{"formula": "Rh4Co", "sg": "I4/m", "xc": "HSE06 hybrid DFT", "calculated band gap [eV]": 0.00}
{"formula": "Hf3Zr4TaN8", "sg": "P3m1", "case": "O substituting for N (site 3 of 8), 4.17% O", "xc": "r2SCAN meta-GGA", "density of states within about 0.4 eV of the Fermi level [states/eV per atom]": 0.270}
{"formula": "ThCd2", "sg": "P6/mmm", "case": "(10-11) facet, t_film = 8.0 Å", "xc": "mBEEF", "density of states within about 0.2 eV of the Fermi level [states/eV per atom]": 0.870}
{"formula": "RuIr7", "sg": "Fm-3m", "case": "neutral Ru vacancy (VRu), 32-atom simulation cell", "xc": "optB86b-vdW", "density of states within about 0.4 eV of the Fermi level [states/eV per atom]": 0.937}
{"formula": "NbWMoS6", "sg": "P3m1", "case": "Se incorporated on the S sublattice (SeS) (site 1 of 6), 1 out of 24", "xc": "r2SCAN+SOC", "density of states within about 0.4 eV of the Fermi level [states/eV per atom]": 0.249}
{"formula": "In3PAs2", "sg": "P-3m1", "case": "neutral P vacancy (VP), 24-atom simulation cell", "xc": "HISS", "density of states within about 0.4 eV of the Fermi level [states/eV per atom]": 0.275}
{"formula": "CsSnSbBr6", "sg": "P312", "xc": "DFT (PBEsol)", "remark": "without LO-TO splitting", "highest zone-center phonon [cm⁻¹]": 172}
{"formula": "K2InBiCl6", "sg": "R3", "case": "Sr incorporated on the K sublattice (SrK) (site 2 of 2), 1 out of 8", "xc": "r2SCAN meta-GGA", "lattice constant a [Å]": 7.659, "lattice constant c [Å]": 20.18, "mean distance from the doped site to its 6 nearest neighbours [Å]": 2.914, "change in volume per atom [%]": 0.334}